Compound & Space group & Theory & Result \\
\hline
triclinic C$_{14}$H$_{12}$BNO$_8$ & P-1 & r2SCAN+rVV10 & modulus of the nitrogen nuclear quadrupole coupling e²Qq/h 1.17 MHz; highest NQR transition frequency for N 1.10 MHz \\
rhombohedral La$_8$AsSe$_4$S$_3$ & R-3m & r2SCAN+rVV10 & modulus of the sulfur nuclear quadrupole coupling e²Qq/h 0.586 MHz; highest NQR transition frequency for S 0.324 MHz \\
Gd3GaO & Pm-3m & r2SCAN & modulus of the gallium nuclear quadrupole coupling e²Qq/h 3.01 MHz; highest NQR transition frequency for Ga 1.50 MHz; EFG tensor eigenvalue V$_{zz}$ for O -0.17 ×10²¹ V/m²; η$_Q$(O) 0.00; modulus of the oxygen nuclear quadrupole coupling e²Qq/h 0.102 MHz; highest NQR transition frequency for O 0.031 MHz \\
LiLuOSe & P4/nmm & r2SCAN & modulus of the lutetium nuclear quadrupole coupling e²Qq/h 1797 MHz; highest NQR transition frequency for Lu 385 MHz; EFG tensor eigenvalue V$_{zz}$ for O 0.54 ×10²¹ V/m²; η$_Q$(O) 0.00; modulus of the oxygen nuclear quadrupole coupling e²Qq/h 0.334 MHz; highest NQR transition frequency for O 0.100 MHz \\
CoTiWO6 & P-31c & r2SCAN+U & modulus of the titanium nuclear quadrupole coupling e²Qq/h 7.81 MHz; highest NQR transition frequency for Ti 1.67 MHz; EFG tensor eigenvalue V$_{zz}$ for W 11.6 ×10²¹ V/m²; η$_Q$(W) 0.00; EFG tensor eigenvalue V$_{zz}$ for O 2.99 ×10²¹ V/m²; η$_Q$(O) 0.63 \\
tetragonal Ca$_2$IrCu & P4/mmm & r2SCAN & modulus of the copper nuclear quadrupole coupling e²Qq/h 0.827 MHz; highest NQR transition frequency for Cu 0.414 MHz \\
HfTi2Ru3 & P4/mmm & r2SCAN & modulus of the titanium nuclear quadrupole coupling e²Qq/h 1.61 MHz; highest NQR transition frequency for Ti 0.345 MHz \\
trigonal Mg$_2$Pt$_3$Al & P-3m1 & r2SCAN & modulus of the aluminum nuclear quadrupole coupling e²Qq/h 0.737 MHz; highest NQR transition frequency for Al 0.221 MHz \\
Sr2ZnGaN & P21/m & r2SCAN & modulus of the gallium nuclear quadrupole coupling e²Qq/h 46.9 MHz; highest NQR transition frequency for Ga 23.6 MHz; EFG tensor eigenvalue V$_{zz}$ for N 1.96 ×10²¹ V/m²; η$_Q$(N) 0.42; modulus of the nitrogen nuclear quadrupole coupling e²Qq/h 0.967 MHz; highest NQR transition frequency for N 0.828 MHz \\
rhombohedral BaPt(BO$_3$)$_2$ & R-3 & r2SCAN & modulus of the boron nuclear quadrupole coupling e²Qq/h 2.68 MHz; highest NQR transition frequency for B 1.34 MHz; EFG tensor eigenvalue V$_{zz}$ for O 11.2 ×10²¹ V/m²; η$_Q$(O) 0.66; modulus of the oxygen nuclear quadrupole coupling e²Qq/h 6.91 MHz; highest NQR transition frequency for O 1.94 MHz \\
hexagonal SrLa$_3$Rh & P6$_3$/mmc & r2SCAN & modulus of the lanthanum nuclear quadrupole coupling e²Qq/h 34.0 MHz; highest NQR transition frequency for La 7.28 MHz; EFG tensor eigenvalue V$_{zz}$ for Rh -5.47 ×10²¹ V/m²; η$_Q$(Rh) 0.00 \\
orthorhombic Ta$_2$NiRh$_5$ & Pbam & r2SCAN & modulus of the nickel nuclear quadrupole coupling e²Qq/h 1.89 MHz; highest NQR transition frequency for Ni 1.01 MHz \\
Ca2NiZn & Amm2 & r2SCAN & modulus of the zinc nuclear quadrupole coupling e²Qq/h 15.5 MHz; highest NQR transition frequency for Zn 4.31 MHz \\
monoclinic Sr$_2$PtRuO$_6$ & C2/m & r2SCAN & modulus of the ruthenium nuclear quadrupole coupling e²Qq/h 174 MHz; highest NQR transition frequency for Ru 51.8 MHz \\
CaMgF4 & Cmc21 & r2SCAN & modulus of the magnesium nuclear quadrupole coupling e²Qq/h 2.75 MHz; highest NQR transition frequency for Mg 0.779 MHz \\
rhombohedral Sc$_4$TiTa$_3$N$_8$ & R-3m & r2SCAN & modulus of the tantalum nuclear quadrupole coupling e²Qq/h 283 MHz; highest NQR transition frequency for Ta 55.4 MHz \\